Simulation summary

## Sr3Ga2N4 (space group C2/c)
r²SCAN + spin-orbit coupling results
valence spin splitting: 0.00 meV
valence spin splitting coefficient α: 0.00 eV Å
conduction spin splitting: 0.00 meV
conduction spin splitting coefficient α: 0.00 eV Å